With r2SCAN+rVV10, we obtain for Ti(C5Me5)(OMe)3 adsorbed on hydroxylated α-Al2O3(0001), with 15.3 bridging OH per nm² (coverage 0.73 per nm², intact) a smallest H-acceptor separation among surface-donated O-H···O hydrogen bonds of 2.00 Å, a largest Δr(Ti–O) upon adsorption of 0.027 Å, a largest Δr(Ti–C) upon adsorption of -0.020 Å and a largest Δr(C–O) upon adsorption of 0.016 Å.